Relaxed structures from a DFT study of N on O's site next to Sr on La's site in La2O3 (P-3m1); on the O site with 4 La at a mean 2.39 Å

They can include metastable forms, forms that only their symmetry keeps from distorting, and reference structures, such as a clean host or a free molecule. Many lattices were held, and may come from another functional. Learned potentials proposed many of the starting structures, and made any amorphous part.

A supercell with the defect (47 La, 1 N, 71 O and 1 Sr atoms, charge +3, net moment 1 μB), relaxed in HSE06:
120
Lattice="0 13.6321 0 11.8057 -6.816 0 0 -6.816 -12.254" pbc="T T T"
O 11.668 -0.145 -12.252
O 7.867 0.006 -12.252
O 9.852 -10.27 -12.166
O 4.079 -6.826 -12.193
O 11.781 -6.837 -12.22
La 9.856 -7.959 -10.751
La 5.904 -1.083 -10.77
La 5.895 -7.91 -10.747
La 3.971 -4.55 -10.699
La 7.865 -4.585 -10.723
La 11.749 -4.573 -10.738
La 1.968 -1.14 -10.749
La 9.818 -1.15 -10.735
La 3.991 2.32 -10.733
La 7.914 2.301 -10.742
La 1.939 5.625 -10.695
La 11.682 -11.33 -10.637
O 1.908 -5.675 -10.221
O 7.809 -2.317 -10.168
O 2.001 1.207 -10.204
O 7.887 -9.064 -10.097
O 11.796 -9.091 -10.056
O 9.804 -5.681 -10.105
O 3.97 -2.267 -10.078
O 11.786 -2.31 -10.051
O 5.911 1.17 -10.13
O 3.933 4.545 -10.059
O 5.928 -5.641 -10.015
O 9.806 1.111 -10.018
O 5.919 -1.103 -8.356
O 11.789 -11.37 -8.28
O 5.914 -7.936 -8.289
O 9.868 -7.928 -8.283
O 3.894 -4.577 -8.271
O 11.79 -4.579 -8.341
O 7.897 -4.529 -8.28
O 9.807 -1.181 -8.272
O 1.97 -1.135 -8.286
O 3.97 2.292 -8.288
O 7.889 2.311 -8.287
O 1.949 5.657 -8.261
La 11.789 -9.11 -7.671
La 3.979 -2.286 -7.711
La 7.82 -2.268 -7.661
La 5.96 1.139 -7.701
La 1.969 1.158 -7.717
La 3.973 4.597 -7.684
La 7.891 4.588 -7.653
La 5.919 -5.666 -7.607
La 9.821 -5.666 -7.628
La 11.76 -2.302 -7.641
La 9.814 1.095 -7.593
La 1.935 7.918 -7.641
O 5.89 -3.365 -6.197
O 7.844 0.024 -6.172
O 7.884 -6.805 -6.149
O 9.966 -3.492 -6.056
O 1.939 -3.373 -6.099
O 3.915 0.019 -6.143
O 11.804 -0.003 -6.141
O 5.863 3.415 -6.104
O 9.913 3.454 -6.073
O 3.919 6.747 -6.098
O 0.18 0.071 -6.002
O 1.972 3.176 -6.014
La 1.993 -1.266 -4.924
La 4.062 2.32 -4.931
La 9.869 -7.976 -4.594
La 7.893 -4.555 -4.604
La 3.937 -4.548 -4.598
La 11.776 -4.534 -4.583
La 5.893 -1.12 -4.632
La 9.858 -1.149 -4.598
La 7.883 2.274 -4.593
La 11.802 2.286 -4.584
La 1.991 5.672 -4.599
La 5.893 5.676 -4.59
O 9.84 -5.701 -3.96
O 3.901 -2.285 -3.964
O 7.874 -2.272 -4.002
O 9.837 1.124 -3.956
O 5.893 1.183 -3.965
O 0.018 4.544 -3.961
O 7.869 4.546 -3.969
O 1.973 7.954 -3.965
O 5.905 7.962 -3.971
O 3.95 4.433 -3.89
O 0.118 11.399 -3.87
N 2.593 0.777 -3.296
O 2.281 -0.337 -2.598
O 3.392 1.62 -2.606
O 7.881 -4.533 -2.173
O 9.835 -1.159 -2.159
O 5.923 -1.142 -2.244
O 0.015 2.258 -2.179
O 7.869 2.275 -2.163
O 11.797 2.256 -2.151
O 1.955 5.73 -2.213
O 5.905 5.696 -2.172
O 9.796 5.658 -2.213
O 3.931 9.098 -2.155
La 7.857 -2.27 -1.553
La 7.857 4.547 -1.554
La 9.847 -5.702 -1.533
La 3.993 -2.249 -1.522
La 5.91 1.09 -1.521
La 9.828 1.119 -1.529
La 0.024 4.532 -1.533
La 11.709 4.518 -1.462
La 3.906 4.633 -1.472
La 1.966 7.957 -1.548
La 5.914 7.964 -1.535
Sr 1.754 1.26 -0.824
O 5.598 3.231 -0.213
O 1.976 10.614 -0.211
O 5.817 -3.325 -0.067
O 7.76 0.052 -0.057
O 9.919 3.445 -0.063
O 3.95 6.713 -0.081
O 2.031 3.597 -0.022
